{"compound": "Ba2Co(BO3)2", "space_group": "C2/m, no. 12", "method": "r2SCAN+U", "average volume per atom [Å^3/atom]": 13.4}
{"compound": "C10H16MgO14", "space_group": "P2/m, no. 10", "method": "r2SCAN+rVV10", "shortest H–O bond length [angstrom]": 0.97, "shortest H–C bond length [angstrom]": 1.08, "shortest C–O bond length [angstrom]": 1.23, "C–C nearest-neighbor distance [angstrom]": 1.39, "shortest Mg–O bond length [angstrom]": 2.04}